First-principles data

FeMo3S4 (P-1, #2), (001) surface, Fe-terminated, with S beneath / r2SCAN / E_surf: 0.44 J m-2